DFT results

crystal; symmetry; system; functional; remark; result
Au2SbSn; R-3m; (11-20) facet, 8.1 Å thick; DFT-r2SCAN; -; "mean nearest-neighbour distance 2.770 Å; extent of the slab's atomic coordinates along the surface normal 6.116 Å; separation of the closest pair of atoms 2.730 Å"
GeH3In3Sn2Sr3; R3; -; DFT-r2SCAN; -; calculated VBM–CBM gap 0.7 eV
GeMo4Si2V; I4/mcm; (101) facet, 10.8 Å thick; DFT-r2SCAN; -; surface energy 2.2 J m-2
Ag2BiO2S2Sb; Imma; -; DD-r2SCANH; -; calculated VBM–CBM gap 1.1 eV
BMg2; P-3m1; -; DFT-r2SCAN; -; "lattice constant a 3.147 Å; cell length c 11.06 Å"
IS4Ti2Y; P4/mmm; (101) facet, 4.1 Å thick; PET-OMAD-S (machine-learned potential); -; surface energy 0.3 J m-2
Cr3V2W; Cmmm; (100) facet, 6.2 Å thick; DFT-PBEsol; -; density of states N(E) averaged over approximately E_F ± 0.2 eV 1.333 states/eV per atom
cupric oxide; P42/mmc; Br_O, 1 of 16 replaced; GAM; doubtful: a missing or small moment may come from starting with too little spin, or none; density of states N(E) averaged over approximately E_F ± 0.4 eV 0.607 states/eV per atom
ordered In0.25Al0.75Sb; R3m; (11-20) facet, 11.1 Å thick; DFT-HSE06; -; EA 4.1 eV
InNa4ScSe8Y2; C2/m; -; DFT-HSE06; -; cell volume per atom 25 Å³/atom
Sc4InAlN6; Pmm2; neutral N vacancy (site 4 of 6), 48-atom cell, from the pure elements; DFT-PBEsol; -; E_f 2.4 eV
MnRhZr2; P4/mmm; -; DFT-r2SCAN; doubtful; density of states N(E) averaged over approximately E_F ± 0.2 eV 0.227 states/eV per atom
Al3As5B2; R3m; Va_B× (site 1 of 2), supercell size: 70 atoms, reference: pure elements; r2SCAN+SOC; doubtful: it includes the strain energy of another functional's geometry; E_f 1.2 eV
GeO6Pb2Si; Fm-3m; -; vdW-DF3-opt2; -; cell volume per atom 11 Å³/atom
Mg3S5Te3Zn5; P3m1; Va_Zn× (site 3 of 5), 48-atom simulation cell; DFT-PBEsol; doubtful: the moment doesn't fit the electron count, so bands are partly filled on this k-mesh; "net spin magnetization integrated over the cell 0.666 μB; largest local spin magnetic moment μ_spin 0.104 μB"
La2LiO6Re; P21/c; -; r2SCAN+D3(BJ); -; largest local spin magnetic moment μ_spin 1.032 μB
BaP2RhTi; I-4m2; (100) facet, 7.9 Å thick; BEEF-vdW; -; density of states N(E) averaged over approximately E_F ± 0.2 eV 0.718 states/eV per atom
silver arsenate; P-43n; Sc_As, 1 of 4 replaced; DFT-HSE06; -; ΔE_sub -0.4 eV
Cs2S3TeY2; P3m1; (11-20) facet, 4.1 Å thick; DFT-r2SCAN; -; surface energy 0.3 J m-2
C2NTaTi2; P-3m1; (10-10) facet, 10.6 Å thick; WC; -; density of states N(E) averaged over approximately E_F ± 0.2 eV 0.377 states/eV per atom
Au8Ag3In2; Cmmm; -; TM; -; density of states N(E) averaged over approximately E_F ± 0.4 eV 0.308 states/eV per atom
Cu9NiPt2; P-3m1; (0001) facet, 18.8 Å thick; DFT-HSE06; doubtful: it includes the strain energy of another functional's geometry; surface energy 1.3 J m-2
Hf2NbSb; P4/mmm; -; DFT-r2SCAN; -; "lattice constant a 3.636 Å; cell length c 6.238 Å"
KF; Pm-3m; (110) surface, 13.5 Å film; DFT-HSE06; -; EA 0.6 eV